Q: What does r²SCAN+U give for CoAlPaO6 [P312]?
A: The quadrupole coupling size (Al) is 1.46 MHz, the highest NQR line (Al) is 0.438 MHz, the field gradient Vzz (O) is 8.45 ×10²¹ V/m², the field gradient's asymmetry (O) is 0.54, the quadrupole coupling size (O) is 5.23 MHz and the highest NQR line (O) is 1.49 MHz.

Task: estimate the DFT-r2SCAN result for Ca2Mn2Ge2N [C2/m].
Answer: quadrupole coupling size (Mn) 47.8 MHz, highest NQR line (Mn) 13.0 MHz, field gradient Vzz (Ge) 8.01 ×10²¹ V/m², field gradient's asymmetry (Ge) 0.45, quadrupole coupling size (Ge) 37.9 MHz and highest NQR line (Ge) 6.22 MHz

Q: What does r²SCAN+U give for monoclinic Ca2CrNbO6 [P21/c]?
A: The quadrupole coupling size (Cr) is 1.08 MHz, the highest NQR line (Cr) is 0.550 MHz, the field gradient Vzz (Nb) is -1.37 ×10²¹ V/m², the field gradient's asymmetry (Nb) is 0.44, the quadrupole coupling size (Nb) is 10.6 MHz and the highest NQR line (Nb) is 1.74 MHz.

Q: What does DFT-r2SCAN give for tetragonal Sc2ZrZn [P4/mmm]?
A: The quadrupole coupling size (Zr) is 0.213 MHz, the highest NQR line (Zr) is 0.064 MHz, the field gradient Vzz (Zn) is -1.93 ×10²¹ V/m², the field gradient's asymmetry (Zn) is 0.00, the quadrupole coupling size (Zn) is 5.69 MHz and the highest NQR line (Zn) is 1.71 MHz.

Task: estimate the DFT-r2SCAN result for tetragonal BaCe2ZnS5 [I4/mcm].
Answer: quadrupole coupling size (Zn) 8.36 MHz and highest NQR line (Zn) 2.51 MHz

Task: estimate the r²SCAN+rVV10 result for CaICl [Pnma].
Answer: quadrupole coupling size (I) 33.2 MHz, highest NQR line (I) 9.53 MHz, field gradient Vzz (Cl) -2.25 ×10²¹ V/m², field gradient's asymmetry (Cl) 0.37, quadrupole coupling size (Cl) 4.45 MHz and highest NQR line (Cl) 2.28 MHz

Q: What does DFT-r2SCAN give for triclinic TiNb2Mo6 [P-1]?
A: The quadrupole coupling size (Nb) is 15.9 MHz and the highest NQR line (Nb) is 2.60 MHz.

Task: estimate the r²SCAN+rVV10 result for triclinic CuSbS2 [P-1].
Answer: quadrupole coupling size (Sb) 272 MHz and highest NQR line (Sb) 79.1 MHz

Q: What does r²SCAN+U give for orthorhombic Cu2NiF5 [Cmcm]?
A: The quadrupole coupling size (Ni) is 17.7 MHz and the highest NQR line (Ni) is 8.97 MHz.

Task: estimate the DFT-r2SCAN result for TiV6Cr2 [C2/m].
Answer: quadrupole coupling size (Cr) 3.30 MHz and highest NQR line (Cr) 1.89 MHz

Task: estimate the r²SCAN+rVV10 result for monoclinic NbV2S6 [C2/m].
Answer: quadrupole coupling size (V) 4.62 MHz and highest NQR line (V) 0.983 MHz

Task: estimate the DFT-r2SCAN result for Hf3Ni3As4 [I-43d].
Answer: quadrupole coupling size (Ni) 4.62 MHz, highest NQR line (Ni) 2.31 MHz, field gradient Vzz (As) -8.61 ×10²¹ V/m², field gradient's asymmetry (As) 0.00, quadrupole coupling size (As) 64.8 MHz and highest NQR line (As) 32.4 MHz

Q: What does r²SCAN+rVV10 give for CaB2N2H10 [C2]?
A: The quadrupole coupling size (B) is 0.266 MHz, the highest NQR line (B) is 0.136 MHz, the field gradient Vzz (N) is -7.08 ×10²¹ V/m², the field gradient's asymmetry (N) is 0.36, the quadrupole coupling size (N) is 3.50 MHz and the highest NQR line (N) is 2.94 MHz.

Q: What does r²SCAN+U give for trigonal KBaVF6 [P3m1]?
A: The quadrupole coupling size (Ba) is 20.4 MHz, the highest NQR line (Ba) is 10.2 MHz, the field gradient Vzz (V) is 9.30 ×10²¹ V/m², the field gradient's asymmetry (V) is 0.00, the quadrupole coupling size (V) is 11.7 MHz and the highest NQR line (V) is 2.51 MHz.

Q: What does r²SCAN+rVV10 give for monoclinic Ba3SrCa2S6 [C2/m]?
A: The quadrupole coupling size (Ca) is 0.527 MHz and the highest NQR line (Ca) is 0.113 MHz.

Task: estimate the DFT-r2SCAN result for TiNb(PO4)3 [R3c].
Answer: quadrupole coupling size (Nb) 19.1 MHz, highest NQR line (Nb) 3.19 MHz, field gradient Vzz (P) -2.02 ×10²¹ V/m² and field gradient's asymmetry (P) 0.42

Q: What does DFT-r2SCAN give for Sc3Mn3Ge2Si [P-62m]?
A: The quadrupole coupling size (Mn) is 24.3 MHz, the highest NQR line (Mn) is 7.09 MHz, the field gradient Vzz (Ge) is -3.46 ×10²¹ V/m², the field gradient's asymmetry (Ge) is 0.54, the quadrupole coupling size (Ge) is 16.4 MHz and the highest NQR line (Ge) is 2.67 MHz.

Q: What does r²SCAN+rVV10 give for orthorhombic Rb2BeMnS4 [Fddd]?
A: The quadrupole coupling size (Be) is 0.016 MHz, the highest NQR line (Be) is 0.008 MHz, the field gradient Vzz (Mn) is 1.23 ×10²¹ V/m², the field gradient's asymmetry (Mn) is 0.34, the quadrupole coupling size (Mn) is 9.81 MHz and the highest NQR line (Mn) is 2.88 MHz.

Task: estimate the r²SCAN+rVV10 result for orthorhombic BaPtBi2 [Cmmm].
Answer: quadrupole coupling size (Bi) 511 MHz and highest NQR line (Bi) 84.4 MHz

Task: estimate the r²SCAN+rVV10 result for monoclinic RbNaAgBi [P21/m].
Answer: quadrupole coupling size (Bi) 239 MHz and highest NQR line (Bi) 37.8 MHz

Q: What does r²SCAN+rVV10 give for Ba2HgO2At2 [C2/m]?
A: The quadrupole coupling size (O) is 7.93 MHz, the highest NQR line (O) is 2.38 MHz, the field gradient Vzz (At) is 12.7 ×10²¹ V/m² and the field gradient's asymmetry (At) is 0.53.

Task: estimate the DFT-r2SCAN result for monoclinic BaSr2IrO6 [P21/c].
Answer: quadrupole coupling size (Sr) 46.3 MHz and highest NQR line (Sr) 7.13 MHz

Task: estimate the r²SCAN+rVV10 result for monoclinic La(OH)Br2 [P21/m].
Answer: quadrupole coupling size (O) 7.05 MHz, highest NQR line (O) 2.05 MHz, field gradient Vzz (H) 4.02 ×10²¹ V/m², field gradient's asymmetry (H) 0.05, quadrupole coupling size (H) 0.278 MHz and highest NQR line (H) 0.212 MHz

Task: estimate the DFT-r2SCAN result for trigonal LiMnIO6 [P312].
Answer: quadrupole coupling size (Mn) 7.90 MHz, highest NQR line (Mn) 2.37 MHz, field gradient Vzz (I) 3.57 ×10²¹ V/m², field gradient's asymmetry (I) 0.05, quadrupole coupling size (I) 59.5 MHz and highest NQR line (I) 17.8 MHz

Task: estimate the DFT-r2SCAN result for Y3Mg3IrPdCu [P-6].
Answer: quadrupole coupling size (Cu) 5.18 MHz and highest NQR line (Cu) 2.59 MHz

Task: estimate the DFT-r2SCAN result for NaLaScSbO6 [Pc].
Answer: quadrupole coupling size (La) 56.0 MHz, highest NQR line (La) 11.8 MHz, field gradient Vzz (Sc) 0.36 ×10²¹ V/m², field gradient's asymmetry (Sc) 0.17, quadrupole coupling size (Sc) 1.89 MHz and highest NQR line (Sc) 0.403 MHz

Q: What does DFT-r2SCAN give for monoclinic La2Ni2In3 [C2/m]?
A: The quadrupole coupling size (Ni) is 8.75 MHz and the highest NQR line (Ni) is 5.04 MHz.

Q: What does DFT-r2SCAN give for monoclinic Ca2Cu2HfS5 [C2/m]?
A: The quadrupole coupling size (Cu) is 11.6 MHz, the highest NQR line (Cu) is 5.97 MHz, the field gradient Vzz (Hf) is -17.0 ×10²¹ V/m², the field gradient's asymmetry (Hf) is 0.28, the quadrupole coupling size (Hf) is 1388 MHz and the highest NQR line (Hf) is 295 MHz.

Task: estimate the DFT-r2SCAN result for CsHf2(AsO4)3 [R-3c].
Answer: quadrupole coupling size (Hf) 528 MHz, highest NQR line (Hf) 113 MHz, field gradient Vzz (As) -2.01 ×10²¹ V/m², field gradient's asymmetry (As) 0.23, quadrupole coupling size (As) 15.1 MHz and highest NQR line (As) 7.62 MHz

Q: What does DFT-r2SCAN give for tetragonal Ba2HfNbN4 [P4mm]?
A: The quadrupole coupling size (Nb) is 80.2 MHz and the highest NQR line (Nb) is 13.4 MHz.

Q: What does r²SCAN+rVV10 give for KCrAs2OSe6 [C2]?
A: The quadrupole coupling size (Cr) is 3.16 MHz, the highest NQR line (Cr) is 1.67 MHz, the field gradient Vzz (As) is 13.2 ×10²¹ V/m², the field gradient's asymmetry (As) is 0.02, the quadrupole coupling size (As) is 99.1 MHz and the highest NQR line (As) is 49.5 MHz.

Task: estimate the DFT-r2SCAN result for monoclinic NiCo2Se4 [C2/m].
Answer: quadrupole coupling size (Co) 13.7 MHz and highest NQR line (Co) 2.85 MHz